Calculated properties

Q: What does r2SCAN meta-GGA give for tetragonal Sn₂AuPd₉ (space group P4/mmm, No. 123)?
A: The Sn 5p orbital occupancy per atom is 2.4 and the mean energy of the filled tin 5p states measured from the Fermi level is -4.25 eV.